Within PBEsol, InAu5 (#10) is found to have a volume of 17.6 Å³/atom.

Within PET-OMat-S (machine-learned potential), InGa2BSb4 (R3m) is found to have a volume of 28.5 Å³/atom.

Na2HI (#123) was studied in LDA, where its volume equals 25.6 Å³/atom.

Within PBEsol, InRu4Nb3 (#166) is found to have a volume of 15.6 Å³/atom.